Calculated properties

Fe$_3$GaZn$_2$ in P6/mmm was studied in BEEF-vdW (remark: not the ground state), where its magnetic moment equals 0.00 μ_B/atom. TiAg$_2$Au in I4/mmm was studied in HSE (remark: doubtful: it relaxed to a cell whose proportions differ from the given one's by over 8%), where its magnetic moment equals 0.45 μ_B/atom. tau-manganese aluminum was studied in optB88-vdW, where its magnetic moment equals 1.17 μ_B/atom. MnFe3Ni2Ge2 in Fmmm was studied in DFT-LDA, where its magnetic moment equals 1.10 μ_B/atom. Co$_2$FeAl in Fm-3m ((001) biaxial strain, ε = -2%) was studied in DFT-LDA, where its magnetic moment equals 1.18 μ_B/atom. In experiments on unstrained Co2FeAl (Fm-3m), the saturation moment per atom is 1.24 μB (bulk). InNiBi in F-43m (at the lattice parameters of InNiSb) was studied in TM, where its magnetic moment equals 0.00 μ_B/atom. Within DFT-LDA, Zn$_3$CoN in P4/mmm (-1% uniaxial deformation along [001]) is found to have a magnetic moment of 0.07 μ_B/atom. Fe7Al2 in P-3m1 (+2.4% biaxial strain in the (0001) plane) was studied in HSE12s, where its magnetic moment equals 2.40 μ_B/atom.